DFT results

Task: estimate the DFT-r2SCAN result for Si at the Σ13 (431)[-111] symmetric tilt grain boundary in fcc Cu (substituting for Cu 2.2 Å from the boundary plane, one solute atom per 0.98 nm²) (remark: this method missed its lab check).
Answer: solute segregation energy, referenced to a substitutional site in bulk Cu (negative values favour segregation) -0.19 eV